Calculated properties

| Formula | Space group | Theory | RPA total energy of the α-NaFeO2-type polymorph relative to this structure [meV/atom] | Absolute RPA energy difference from the α-NaFeO2-type structure [meV/atom] |
|---|---|---|---|---|
| NaAlO2 | Pna21 | the RPA on a second structure type (on r²SCAN's orbitals) | 20 | 20 |
| AgCuI2 | No. 122 | the RPA on a second structure type (on r²SCAN's orbitals) | 110 | 110 |